DFT results

(001)-oriented polar orthorhombic Hf0.5Zr0.5O2 (space group Pca2_1) between short-circuited oxygen-terminated IrO2(100) electrodes, 8 cation planes thick, ordered alloy, rutile IrO2 strained to fit the film, abrupt single-domain model, polarization counted from cubic fluorite, with 1/2 O removed for each outermost cation at its top interface, polarized toward the top interface, at the interface that the polarization points toward by r2SCAN+rVV10 (remark: not checked against measurements; an electrode reconstructed; the film became distorted at an interface; the film reconstructed here) => number of contacts per unit area between film Hf and electrode O atoms 6.3 per nm², closest Hf(film)···O(electrode) contact 2.06 Å, interatomic distance averaged over Hf(film)···O(electrode) contacts 2.16 Å, number of contacts per unit area between film Hf and electrode Ir atoms 8.8 per nm², closest Hf(film)···Ir(electrode) contact 2.62 Å, interatomic distance averaged over Hf(film)···Ir(electrode) contacts 3.15 Å